r2SCAN meta-GGA gives CrTi5N6 (C2/m, No. 12) (remark: not the ground state; doubtful) a volume per atom of 9.4 A^3/atom.

r2SCAN meta-GGA predicts that the point defect P_As in Pt3La2As (Fmmm, No. 69) (1 out of 6) has a lattice parameter a of 8.078 Å, a lattice parameter b of 8.806 Å, a length of lattice vector c of 15.30 Å, a mean distance between the dopant and its 3 nearest neighbours of 2.343 Å and a volume change per atom of -0.473 %.

DFT (PBEsol) gives CdZnGe2O6 (C2/c) a theoretical energy band gap of 2.05 eV.

MACE-MPA-0 (machine-learned potential) predicts that SrCaTa2N2O4 (Pm) (remark: doubtful: the cell and its end members may not have kept one structure) has an enthalpy of mixing ΔH_mix from the Pmc21 end members SrTaNO2 and CaTaNO2 of 6.146 meV atom⁻¹.

DFT (PBEsol) predicts that InGaAl8As8Sb2 (Pm) has a formation energy from the elements of -0.30 eV/atom.

MACE-MPA-0 (machine-learned potential) predicts that Cu4Ag2As2Se3S5 (Cm, No. 8) has a G_Hill of 16.44 GPa, a VRH Young's modulus of 44.76 GPa, a maximum phonon frequency at Γ (simulation cell) of 290.3 1/cm, an enthalpy of mixing ΔH_mix from the I-42m end members AgCu2AsS4 and AgCu2AsSe4 of 2.731 meV atom⁻¹, an isotropic Poisson ratio (VRH) of 0.362 and a longitudinal acoustic velocity (polycrystalline average) of 3.906 km/s.

DFT (PBEsol) predicts that a (110) thin film of Zn2Pt3V (thickness ≈ 8 Å, indexed as {110} in the underlying tetragonal cell, Au substituted for the outermost Pt) has a density of states N(E) averaged over approximately EF ± 0.2 eV of 0.669 states/eV per atom, a spin polarization near EF of 6.68 % and a largest single-site spin moment (m_max) of 1.422 μB.

AM05 gives Mo4CP (I422, No. 97) (remark: doubtful: it includes the strain energy of another functional's geometry) an enthalpy of mixing ΔH_mix from the I4/mcm end members Mo2P and Mo2C of 126.1 meV atom⁻¹.